{"compound": "MoSbOF₉", "space_group": "P2₁/c, monoclinic", "method": "r2SCAN+rVV10", "electrons per atom (filled shells, O 2p)": 4.3, "band centre from the valence band top (filled shells, O 2p) [eV]": -1.37, "electrons per atom (filled shells, F 2p)": 5.5, "band centre from the valence band top (filled shells, F 2p) [eV]": -1.84}
{"compound": "AlC₃N₃Cl₆", "space_group": "P-1, triclinic", "method": "r2SCAN+rVV10", "volume [Å³/atom]": 20.0}
{"compound": "intermetallic RuRh₃Ga₄", "space_group": "P4/mmm, tetragonal", "method": "DFT-r2SCAN", "interband ε2 (3 eV)": 13, "interband ε2 (5 eV)": 4.7}
{"compound": "Zr₂Ta₄C₃P₃", "space_group": "C2/c, monoclinic", "method": "DFT-r2SCAN", "nearest neighbours (Ta–C) [Å]": 2.23, "nearest neighbours (Zr–C) [Å]": 2.30, "nearest neighbours (Ta–P) [Å]": 2.59}
{"compound": "calcium lanthanum boride (CaLaB₁₂)", "space_group": "Fm-3m, cubic", "method": "DFT-r2SCAN", "reflectance (450 nm) [%]": 30, "reflectance (550 nm) [%]": 28, "reflectance (633 nm) [%]": 18, "reflectance (650 nm) [%]": 17}
{"compound": "intermetallic Ca₂Au₄Al₅", "space_group": "Fmmm, orthorhombic", "method": "DFT-r2SCAN", "resistivity times mean free path along worst axis [×10⁻¹⁶ Ω m²]": 32.4}
{"compound": "strontium lanthanum fluoride (Sr₂LaF₈)", "space_group": "Immm, orthorhombic", "method": "DFT-HSE06", "calculated least direct gap [eV]": 2.53}
{"compound": "intermetallic Pd₁₂Pt₃Ag", "space_group": "P4/mmm, tetragonal", "method": "DFT-r2SCAN", "calculated band gap with spin-orbit coupling [eV]": 0.00}
{"compound": "Hf2MnGe2", "space_group": "C2/m", "method": "DFT-r2SCAN", "states at Fermi level with spin-orbit coupling [per eV per atom]": 0.34}
{"compound": "Co3Ni12Al", "space_group": "P4/mmm", "method": "DFT-r2SCAN", "net moment [μB/atom]": 0.85}
{"compound": "titanium vanadium sulfide (TiV₂S₄)", "space_group": "C2/m, monoclinic", "method": "DFT-r2SCAN", "bulk modulus [GPa]": 86}
{"compound": "tin iridium oxide (SnIrO₄)", "space_group": "Cmmm, orthorhombic", "method": "DFT-r2SCAN", "bulk over shear modulus": 2.63, "longitudinal sound speed [km/s]": 6.26, "transverse sound speed [km/s]": 3.14, "mean sound speed [km/s]": 3.52, "Debye temperature [K]": 465, "minimum lattice thermal conductivity [W/(m K)]": 1.4}
{"compound": "hafnium tin antimonide (HfSnSb)", "space_group": "P4/nmm, tetragonal", "method": "DFT-r2SCAN", "band centre from the Fermi level (filled shells, Sb 5s) [eV]": -9.19, "electrons per atom (filled shells, Sb 5p)": 3.5, "band centre from the Fermi level (filled shells, Sb 5p) [eV]": -2.60}
{"compound": "Fr₅CuPoO₂", "space_group": "P4/mmm, tetragonal", "method": "r2SCAN+rVV10", "nearest neighbours (Cu–O) [Å]": 1.79, "nearest neighbours (Fr–O) [Å]": 3.04, "nearest neighbours (Fr–Po) [Å]": 4.06}
{"compound": "La5In2Sn", "space_group": "I4/mcm", "method": "DFT-r2SCAN", "net moment [μB/atom]": 0.04}
{"compound": "lanthanum cobalt carbide (LaCoC)", "space_group": "P2₁/c, monoclinic", "method": "DFT-r2SCAN", "electrons per atom (filled shells, La 5d)": 2.2, "band centre from the Fermi level (filled shells, La 5d) [eV]": -2.76, "electrons per atom (filled shells, La 4f)": 0.2, "band centre from the Fermi level (filled shells, La 4f) [eV]": -2.05, "electrons per atom (filled shells, Co 3d)": 7.7, "band centre from the Fermi level (filled shells, Co 3d) [eV]": -2.43}